2H-WS2 (P63/mmc) with Fe on 4.17% of the W sites (7.7×10²⁰ cm⁻³), bulk layered crystal, periodic array of neutral dopants, at the undoped r2SCAN+rVV10 lattice, second-lowest competing form, site symmetry mm2
functional: r2SCAN+rVV10
remark: not checked against measurements
energy relative to the preferred form with site symmetry -6m2: 0.210 eV
mean nearest-neighbor distance of Fe: 2.301 Å
shortest nearest-neighbor distance of Fe: 2.291 Å
longest nearest-neighbor distance of Fe: 2.321 Å
displacement of Fe from the lattice site: 0.10 Å
magnetic moment per dopant: 2 μB